Simulation summary

[r²SCAN, for the best-conducting or the mean polarisation] cubic MgPdSn in F-43m: lowest plasmon resonance energy (max-conductivity or avg. polarization) = 2.72 eV
[HSE06, of the electrons alone, at long wavelengths] trigonal Sr5Ta4O15 in P-3m1: refractive index anisotropy (Δn) = 0.089, refr. index = 2.000